Computed values

Within rVV10, ZrSn3S4Se4 (P3m1) is found to have a volume per atom of 25.5 A^3/atom.

ScIn2AlN4 (R-3m) ((0001) plane strained biaxially by +3.6%) was studied in PBEsol on HSE06 bands with spin–orbit coupling, where its spherically averaged electron mobility μn (300 K) equals 612.2 cm²/Vs, its average electron mobility in the strained plane at 300 K equals 602.7 cm²/Vs, its electron drift mobility at 300 K, perpendicular to the strain plane equals 631.3 cm²/Vs, its 300 K hole mobility μp, avg. over crystal directions equals 32.49 cm²/Vs, its in-plane averaged hole mobility μh (strained plane, T = 300 K) equals 18.66 cm²/Vs and its mobility of holes along the normal to the strained plane at T = 300 K equals 60.16 cm²/Vs.

AgCuTlInSe4 (I-4) was studied in PET-OMat-S (machine-learned potential), where its volume per atom equals 27.7 A^3/atom.

SrZrSb (I4/mmm) was studied in DFT-PBEsol, where its lowest optical phonon frequency at Γ (imaginary shown as negative) equals 77.27 cm-1.

Li2GeI4 (C2/m) was studied in DFT (r2SCAN), where its average Ge-site bond length (6 nearest neighbors) equals 3.027 angstrom.

MgCd3Te4 (P3m1) was studied in GW (G0W0 from PBE), where its computed lowest direct bandgap equals 1.778 eV.

Nowotny–Juza lithium zinc arsenide was studied in hybrid DFT (HSE06), where its computed band-gap energy equals 1.61 eV. Measurements on it find a band gap of 1.51 eV.

Within hybrid DFT (HSE06), Ga5AlP4Sb2 (Pmm2) ((001) plane strained biaxially by -0.75%) is found to have a computed lowest direct bandgap of 1.047 eV, a strain energy of 1.031 meV atom⁻¹ and a direction-averaged in-plane stress σip (positive for tension) of -0.967 GPa.

MgBeZn2Te4 (P3m1) was studied in DFT-PBEsol, where its C13 equals 27.09 GPa, its C33 equals 99.77 GPa, its C44 equals 15.58 GPa, its VRH Poisson's ratio equals 0.310, its vL (polycrystal) equals 3.848 km s⁻¹ and its polycrystalline transverse sound velocity equals 2.020 km s⁻¹.

dilithium peroxide (P4_2/mnm) ((001) plane strained biaxially by -2%) was studied in PBEsol+D3(BJ) (remark: doubtful: it relaxed to a cell whose proportions differ from the given one's by over 8%), where its strain energy equals 1.097 meV atom⁻¹ and its direction-averaged in-plane stress σip (positive for tension) equals -1.054 GPa.

ZrTiN (Cmmm) was studied in RPA@r²SCAN, where its Zr2N–Ti2N mixing energy (Pnnm endmembers as reference) equals 24.80 meV atom⁻¹.

InGa4AsSb4 (R3m) was studied in BEEF-vdW, where its formation enthalpy equals -0.16 eV per atom.

Within PET-OMat-S (machine-learned potential), CdHgS2 (P3m1) (-1.2% biaxial strain in the (0001) plane) is found to have a mean phonon thermal conductivity κph at a temperature of 300 K of 2.140 W/m-K, a lattice contribution to the thermal conductivity normal to the c axis at 300 K of 2.285 W/m-K, a lattice thermal conductivity in the c direction at 300 K of 1.850 W/m-K and an orientation-averaged phonon thermal conductivity at 300 K for isotopically pure material of 2.167 W/m-K.

CsScSSe (R3m) was studied in DFT (r2SCAN), where its volume per atom equals 27.7 A^3/atom.

AlB2Sb3 (P3m1) was studied in WC, where its density of states within about 0.2 eV of the Fermi energy equals 0.101 states/eV per atom.

AuZn4 (I4/mmm) was studied in MACE-MPA-0 (machine-learned potential) (remark: without LO-TO splitting), where its highest Γ-point phonon frequency equals 171 cm-1.